DFT results

| crystal | space group | functional | formation energy [eV per atom] |
|---|---|---|---|
| cesium barium rhodium germanide CsBaRh₄Ge₄ | #129 | DFT-r2SCAN | -0.65 |
| yttrium rhodium silicide YRhSi₃ | #107 | DFT-r2SCAN | -0.80 |